DFT results

## pristine Cu(111) against AlN(0001) whose top-layer Al atoms carry NH<sub>2</sub> (75%) or NH<sub>3</sub> (25%), initial uptake of HfI4 with no inhibitor, precursor at 10 Pa
transition-state theory on r2SCAN+rVV10 (no better than guessing on published processes) results
remark: this method missed its lab check on sticking probabilities; first steps on ideal surfaces, not a film's selectivity; this approach missed its lab check on selectivity; uptake on Cu(111) may be too high
log10 of the uptake selectivity for Cu(111) over AlN (ratio of rates) at 150 °C: 0.0
log10 of the uptake selectivity for Cu(111) over AlN (ratio of rates) at 250 °C: 0.0
log10 of the uptake selectivity for Cu(111) over AlN (ratio of rates) at 350 °C: 0.0